Simulation summary

1. trigonal Hf$_{3}$Se$_{5}$S (space group P31m): revPBE (remark: doubtful: it includes the strain energy of another functional's geometry) energy of mixing from HfSe2 and HfS2 in the P-3m1 structure -0.372 meV/atom
2. monoclinic Sn$_{2}$GeSiO$_{8}$ (space group C2): SevenNet-0 (machine-learned potential) formation energy -1.81 eV/atom